## Nb2PdSn (Immm)
r²SCAN results
elongation of the crystal's equilibrium form: 1.07
equilibrium morphology flatness: 1.04
average surface energy of the equilibrium crystal shape: 1.70 J/m²
formation energy at a particle size of 5 nm: -0.070 eV/atom
sphericity of the Wulff shape: 0.91

## intermetallic Zr$_{5}$Co$_{4}$Ni (P4/mmm), (103)-oriented surface
r²SCAN results
surface energy: 2.1 J/m²

## Ba3Fe3TaSi2O14 (P321)
HSE06 results
formation enthalpy: -2.7 eV/atom

## Sm2CuIn3 (P3m1), (10-13) surface
r²SCAN results
surface energy: 1.1 J/m²

## SrGeO$_{3}$ (P2$_{1}$/c)
r²SCAN results
formation enthalpy: -2.5 eV/atom

## Ba$_{6}$Ni$_{5}$O$_{15}$ (barium nickel oxide) (R32), (01$\bar{1}$2)-oriented surface
r²SCAN results
NH$_{3}$ adsorption energy (r2SCAN): -0.74 eV

## MgHg2CdTe4 (I-42m)
derived from HSE06, and from the study of doping limits (r2SCAN+rVV10, against HSE06's band edges) results
energy difference between the n-type and p-type doping limits: 1.15 eV

## Co3Ge4 (C2/m)
r²SCAN results
mean atomic volume: 14 Å3/atom

## ordered GaSb$_{0.5}$P$_{0.5}$ (I$\bar{4}$2d), (102)-oriented surface
r²SCAN results
surface energy: 0.7 J/m²

## wolframite-type ScTaO4 (P2/c), V on Sc's site
the study of a defect (r2SCAN, against HSE06's band edges) results
ΔE$_{f}$ of the defect at midgap under optimal growth conditions for its formation: 0.21 eV
defect formation energy at mid-gap on the lowest-energy site under the most favorable growth conditions: 0.21 eV

## MgNiSi3 (Cmmm)
r²SCAN results
mass density: 3.64 g/cc
energy relative to competing phases: 72 meV/atom
atomization energy per atom: 4.27 eV/atom
electronic DOS g(E$_{F}$): 0.22 per eV per atom

## AuSO$_{3}$Br (P$\bar{1}$)
r2SCAN+rVV10 results
theoretical E$_{g}$ (direct): 0.84 eV